Relaxed structures from a DFT study of these cases:
- rutile TiO2 with 1 In for Ti and 1 Ta for Ti in 8 formula units; lowest arrangement found, stress-free
- anatase TiO2 with 1 In for Ti and 1 Ta for Ti in 8 formula units; lowest arrangement found, stress-free
- α-PbO2-type TiO2 with 1 In for Ti and 1 Ta for Ti in 8 formula units; lowest arrangement found, stress-free

They can include metastable forms, forms that only their symmetry keeps from distorting, and reference structures, such as a clean host or a free molecule. Many lattices were held, and may come from another functional. Learned potentials proposed many of the starting structures, and made any amorphous part.

A crystal, started in the rutile structure (1 In, 16 O, 1 Ta and 6 Ti atoms), relaxed in PBEsol with the lattice free:
24
Lattice="4.6363 4.6367 -0.0032 4.6949 -4.6953 -0.0036 -4.6612 0.029 -5.9923" pbc="T T T"
Ti -0.095 0.098 -5.9
O -1.374 -1.371 -5.829
O 1.346 1.354 -5.824
Ti 2.203 -2.235 -4.592
O 0.893 -0.915 -4.476
O -0.926 0.905 -4.45
O 3.732 0.88 -4.519
Ti 2.41 2.247 -4.502
O 0.878 3.735 -4.541
O 1.394 -3.297 -3.169
O 3.27 -1.423 -3.165
Ta 4.696 -0.093 -3.011
Ti -0.015 0.091 -2.98
O 1.406 1.409 -2.962
O 3.204 3.202 -2.969
O 3.822 -3.847 -1.497
In 2.333 -2.37 -1.494
O 5.575 -0.956 -1.499
O 0.854 -0.877 -1.506
O 3.749 0.868 -1.5
Ti 2.329 2.359 -1.534
Ti 0.065 -0.041 -0.06
O 1.399 1.408 -0.027
O 3.198 3.207 -0.03
